Simulation summary

* fluorinated m-ZrO$_{2}$($\bar{1}$11) (18.0 F/nm²) with adsorbed HCl, coverage 0.75 per nm², intact: r2SCAN+rVV10 (remark: the surface is metastable, as it has a lower form; a bond of the surface opens) length of the shortest adsorbate-to-surface Cl-Zr bond 3.04 Å, shortest hydrogen bond donated by the adsorbate's Cl-H group, H···F distance 1.74 Å, maximum change in Cl–H bond length upon adsorption 0.023 Å
* SiH$_{4}$ adsorbate on an a-Si$_{2}$N$_{2}$O slab (areal densities in nm⁻²: NH$_{2}$ = 1.7, OH = 3.4, NH = 3.4), coverage 0.85 per nm², intact: r2SCAN+rVV10 (remark: one small patch, and a learned potential made the glass; the surface is metastable, as it has a lower form) nearest nonbonded approach of adsorbate H to surface H 2.20 Å, maximum change in Si–H bond length upon adsorption 0.004 Å
* gas-phase dissociation RuCpH(CO)⁻ → RuH(CO)⁻ + Cp: ωB97M-V//ωB97X-D3(BJ) (remark: not checked against measurements; a ground state's spin is unsure) dissociation energy (T = 0 K) 4.14 eV
* SiHCl3 adsorbed on α-cristobalite SiO2(101) with 4.9 single silanols per nm², coverage 0.61 per nm², intact: r2SCAN+rVV10 surface deformation energy 0.04 eV, distortion energy of the adsorbate, E$_{dist}$,ads 0.01 eV, interaction energy of the deformed adsorbate and surface -0.47 eV, nonlocal dispersion contribution to the adsorption energy -0.25 eV, adsorption-induced change in zero-point energy 0.02 eV, highest normal-mode wavenumber of the adsorbate in the harmonic approximation 2352 cm⁻¹
* reaction Ti(N(CH3)2)2NCl* → Ti(N(CH3)2)2Cl* + N* on N/Ti-terminated TiN(100): harmonic transition-state theory on rev-vdW-DF2 (remark: this method missed its lab check on barriers) log10 of the forward rate constant in s⁻¹ at 200 °C -17.0, log10 of the forward rate constant in s⁻¹ at 300 °C -11.7, log10 of the forward rate constant in s⁻¹ at 400 °C -7.9, lg(k$_{rev}$/s⁻¹) at 300 °C, site-normalised, unit coverages 10.6
* the gas-phase reaction ZnMe(NEtMe) → ZnHMe + MeN=CHMe: transition-state theory on CCSD(T)//PBE0-D3(BJ) (remark: not checked against measurements) log10(k∞/s⁻¹) at 200 °C -5.1, log10(k∞/s⁻¹) at 300 °C -1.8, log10(k∞/s⁻¹) at 400 °C 0.5
* orthorhombic NiSi (Pnma, orthorhombic), Co impurity, rich limits set by the pure elements or spontaneous vacancies, ignoring other compounds: optB86b-vdW on r2SCAN geometries (remark: the same calculation in r2SCAN missed its lab check; this route is in doubt) equilibrium activation energy for diffusion by the Si vacancy mechanism, relative to its most stable site (Ni-rich limit) 2.66 eV, equilibrium E$_{a}$ for Si-vacancy-assisted diffusion from the ground-state site, Si-rich 5.60 eV
* reaction Ru(acac)2(CO)2* → Ru(acac)(CO)2* + acac* on Ru(0001) precovered with 7.5 H per nm², 1.59 nm² cell, acac: acetylacetonate: harmonic transition-state theory on optB88-vdW//rev-vdW-DF2 (remark: the same calculation in rev-vdW-DF2 missed its lab check on clean surfaces' barriers; the saddle is mainly another motion than the bond's breaking; may be too fast, as any rise to the separated fragments isn't counted) log10 of the forward rate constant in s⁻¹ at 200 °C 5.8, log10 of the forward rate constant in s⁻¹ at 300 °C 7.2, log10 of the forward rate constant in s⁻¹ at 400 °C 8.1
* gaseous Si(SiH3)Cl3⁻, doublet, anion of: trichloro(silyl)silane: ωB97X-D3(BJ) largest Cl-Si-Si angle (at the central atom) 104 degrees
* gas-phase reaction BiH2(NHtBu) → BiH2(NH2) + Me2C=CH2: PBE0-D3(BJ) (remark: not checked against measurements) one-step activation enthalpy at 298 K 234.7 kJ/mol, entropy change from reactants to transition state at 298 K and 1 bar, one step 6 J/(mol K)
* an O vacancy near the interface of amorphous HfO2 on monolayer WSe2, 2.0 Å into the amorphous HfO2 from interface 1, total charge 0, reaction: the O vacancy + H2 → 2 H on its cations: HISS (remark: one path at one site in one model; the H2 is bound to the site; a doubtful saddle; no saddle lies above both ends; not checked against measurements) energy of the transition state relative to the final state 2.00 eV
* a-InGaZnO (In:Ga:Zn = 4:1:1), O atom (bonded to 3 In and 1 Zn at 2.01 to 2.41 Å), defect-free, quenched sample 1: r2SCAN with semicore states (remark: such values missed their lab check; a learned potential made the glass) NQCC C_Q for ¹⁷O 1.54 MHz
* otherwise H-saturated 4H-SiC(000$\bar{1}$), reaction SiH2(g) + CH3* → CH2(SiH3)* (insertion in a surface bond) at a surface C atom, a neighbouring C bears H, 0.98 nm² cell: r2SCAN+rVV10 (remark: not checked against measurements; a structure isn't fully relaxed) E$_{TS}$ − E(separated reactants) 0.21 eV
* bare, unpassivated (110) RuAl, Cl atom (bonded to Al and 2 Ru of the surface; one of 2 alike) of reacted InCl3 (split into ClIn (on Ru) and 2 × Cl (on Al and Ru)), coverage 1.00 per nm²: PBEsol ΔSCF on r2SCAN+rVV10 geometries (remark: not checked against measurements; other products may be lower) ΔE$_{B}$(Cl 2p3/2) relative to In-bonded Cl in InCl$_{3}$ gas with the surface's pre-adsorption work function added -2.23 eV
* vacuum-separated HfO$_{2}$ (101) slab containing 6 cation planes and constructed from the tetragonal structure (space group P42/nmc), indexed on a 3.6 × 3.6 × 5.2 Å cell, bare, doped with 2 Al for Hf and 1 O vacancy per 45 Å² cell, dopants in the outermost cation layer: one-shot HSE06 on r2SCAN+rVV10 orbitals and geometries (remark: not checked against measurements; the doped film is only metastable; the k-mesh can miss a band edge) ionization energy (IE) on the side nearer the dopant atoms 8.04 eV, ionization energy I of the face farther from the dopants 7.90 eV, χ (dopant-side surface) 2.08 eV, electron affinity E$_{ea}$ of the film face away from the dopants 1.95 eV, calculated bandgap (counting any surface states) 5.95 eV
* a shorted capacitor of wurtzite GaN (0001) between Mo-ended MoN(0001) electrodes, 8 cation planes thick, NiAs-type MoN strained to fit the film, single domain: LDA on r2SCAN+rVV10 geometries (remark: the same calculation in HSE06 missed its lab check; an interface reacted; carriers spilled into the film in r2SCAN+rVV10, so barriers and fields reflect a pinned band edge, not the interface; in GaN, electron barriers came out too high and hole barriers too low) Schottky barrier for electrons Φ$_{Bn}$ (P away from the contact) -0.29 eV, electron Schottky barrier height with polarization pointing toward the interface 0.23 eV, hole SBH at the interface on the tail side of the polarization vector 2.23 eV, p-type Schottky barrier with polarisation pointing towards the interface 1.72 eV
* a-HfO$_{2}$ slab with 6.7 surface OH per nm², reaction O-H* + WF6 → O-WF5* + HF, 1.19 nm² cell, gas at 10 Pa: transition-state theory on ωB97M-V//r2SCAN+rVV10 (remark: not checked against measurements; one patch of a glass that a learned potential made) Arrhenius activation energy of the gaseous product's desorption step, 250 °C 0.58 eV, log10 of the desorption rate constant of the gaseous product in s⁻¹ at 250 °C 10.6
* Cl diffusion along the coincidence interface of Mo(110) with Ti-terminated TiN(111), matched at 14:13 surface cells, rotated by 0.8°, TiN strained by 0.2% and -2.7%: GGA-PBEsol (remark: the same calculation in r2SCAN missed its lab check; an idealized interface) substitutional chlorine energy relative to the most stable chlorine state there 0.00 eV, relative energy of the Cl interstitial or interstitialcy, referenced to the most stable Cl state there 0.33 eV
* Cl-for-O substitution in amorphous In-Zn oxide with 5 In to every 1 Zn, mean over sites, Fermi level at the conduction band minimum, against ½Cl2 and ½O2: DD-PBE0 (remark: a learned potential made the glass; not checked against measurements; the sites that gave a value needn't be typical; some sites trap no further electrons; some of its traps are shallow in r2SCAN, and may ionise in a larger cell) formation energy at charge -1 3.56 eV
* breakup of the free negative ion Ru(NH$_{2}$)⁻ into separated Ru and NH$_{2}$⁻ fragments: ωB97M-V//ωB97X-D3(BJ) (remark: not checked against measurements; a ground state's spin is unsure; spin-contaminated; an atom's spin-orbit lowering may be too small) dissociation energy (T = 0 K) 2.88 eV
* gas-phase reaction PEt3 + H2O → PEt2(OH) + C2H6: ωB97M-V//PBE0-D3(BJ) (remark: not checked against measurements; the barrier from the reactants' complex may be much higher) single-step enthalpy of the transition state relative to separated reactants at 298 K 303.7 kJ/mol, single-step activation free energy from separated reactants at 298 K and 1 bar 347 kJ/mol, single-step activation free energy from separated reactants at 500 K and 1 bar 377 kJ/mol, single-step activation free energy from separated reactants at 700 K and 1 bar 406 kJ/mol
* gas-phase ion-pair formation e⁻ + GeMe(NH2)2 → Ge(NH2)2⁺ + CH3⁻ + e⁻: ωB97M-V//ωB97X-D3(BJ) (remark: not checked against measurements) thermochemical onset at 0 K 9.61 eV
* V_Si near the SiO$_{2}$/Si$_{0.75}$Ge$_{0.25}$(110) interface (Si$_{0.75}$Ge$_{0.25}$ pseudomorphic to Si), 4.5 Å into the Si0.75Ge0.25 from interface 2, at a site bonded to 1 Ge + 3 Si: HSE06 hybrid DFT (remark: one site in one model; one charge is only metastable; a broken-symmetry spin state; this method missed its lab check) E$_{t}$ − E$_{v}$ (+1/0), Si$_{0.75}$Ge$_{0.25}$ -0.20 eV, E$_{c}$ − E(+1/0), Si$_{0.75}$Ge$_{0.25}$ 1.09 eV, E$_{t}$ − E$_{v}$ (+1/0), a-SiO$_{2}$ 3.66 eV, trap depth below the conduction band of amorphous SiO$_{2}$, +1/0 transition 3.81 eV
* CH$_{2}$CHCHCH$_{2}$* → CH$_{2}$CHCHCH* + H* on the Si-terminated tetragonal MoSi$_{2}$(112) surface: optB88-vdW//rev-vdW-DF2 (remark: not checked against measurements) reaction energy with each species adsorbed separately 0.27 eV